DFT results

With r²SCAN, we obtain for a slab cut parallel to the (100) plane of silicon dioxide (with a thickness of about 8 Å) an IP of 9.00 eV.

Calculations on the (112̄0) facet of calcium zirconium oxide in P3m1 (slab thickness = 3.5 Å) with HSE06@PBE yield an IP of 6.68 eV.